Calculated properties

optB88-vdW gives ZnMgGeS₄ in I-4 (uniaxial [110] strain of +2.4%, laterally clamped) a strain energy Es of 2.676 meV/atom and a uniaxial tensile stress (negative in compression) of 1.835 GPa.
HSE12s+SOC predicts that InAu2Bi in Pm (at 8 GPa) has a density of electronic states g(E) within roughly 0.2 eV on either side of the Fermi level of 0.343 states/eV per atom and an average vF of 9.316 10⁵ m/s.
DFT-HSE06 predicts that ZnRh₂Ca₂ in Immm has a theoretical VBM–CBM gap of 0.00 eV.
DFT-HSE06 gives AgBSe₂ in Cc a softest optical mode frequency at q = 0 (negative if unstable) of 27.28 cm-1.
DFT-r2SCAN predicts that ordered CuTlS₀.₅Te₁.₅ in C2 has a Tl-site bond length averaged over the 4 nearest neighbours of 2.842 Å.
BEEF-vdW predicts that BeCs₄As₂ in R-3m (remark: without LO-TO splitting) has a highest-frequency Γ mode without LO–TO splitting of 733 cm-1.
SCAN gives TiVZr₂Si₄ in Pm a density of electronic states g(E) within roughly 0.2 eV on either side of the Fermi level of 0.462 states/eV per atom.
DFT-HSE06 gives AuPdRhZr in Pmmm (under uniaxial strain of +1.6% in the [010] direction) a softest optical mode frequency at q = 0 (negative if unstable) of 110.8 cm-1.
DFT-PBEsol predicts that Ba4Te3O in Pm-3m has an atomic volume of 38.1 Å³ per atom.
r²SCAN-L gives ZnZr₃ in Pm-3n a density of electronic states g(E) within roughly 0.2 eV on either side of the Fermi level of 0.918 states/eV per atom.
DFT-PBEsol gives Nb₂Ta₂CN in Pm (lattice fixed to that of Ta₂V₂CN) a density of electronic states g(E) within roughly 0.2 eV on either side of the Fermi level of 0.343 states/eV per atom, an intraband plasma frequency ωp (isotropic average) of 5.444 eV and a ρ × λ (directional average) of 10.91 10⁻¹⁶ Ω m².
AM05 predicts that OsAlCl6 in R-3m (remark: not the ground state) has a maximum spin magnetic moment on a single atom of 0.746 Bohr magnetons.